Simulation summary

ZnDyCsSe3 (Cmcm) by r2SCAN+rVV10 -> frequency of the highest phonon mode 245 cm⁻¹, highest long-wavelength LO phonon frequency ωLO 245 cm⁻¹, first moment of the normalized phonon density of states 120 cm⁻¹, θD (from mean phonon frequency) 231 K, largest phonon band gap 13 cm⁻¹, vibrational zero-point energy 22.4 meV atom⁻¹
Ni3Nb3C (Fd-3m) by r2SCAN meta-GGA -> frequency of the highest phonon mode 676 cm⁻¹, first moment of the normalized phonon density of states 235 cm⁻¹, θD (from mean phonon frequency) 450 K, largest phonon band gap 304 cm⁻¹, vibrational zero-point energy 43.6 meV atom⁻¹, heat capacity per unit mass at constant volume and 298 K 0.328 J g⁻¹ K⁻¹
Ga3O7P (R3m) by r2SCAN meta-GGA -> frequency of the highest phonon mode 1207 cm⁻¹, highest long-wavelength LO phonon frequency ωLO 1207 cm⁻¹, first moment of the normalized phonon density of states 454 cm⁻¹, θD (from mean phonon frequency) 871 K, largest phonon band gap 177 cm⁻¹, vibrational zero-point energy 84.4 meV atom⁻¹
vanadium(III) oxybromide (VOBr) (Pmmn) by r2SCAN+U+rVV10 -> frequency of the highest phonon mode 710 cm⁻¹, highest long-wavelength LO phonon frequency ωLO 688 cm⁻¹, first moment of the normalized phonon density of states 279 cm⁻¹, θD (from mean phonon frequency) 536 K, largest phonon band gap 0 cm⁻¹, vibrational zero-point energy 52.0 meV atom⁻¹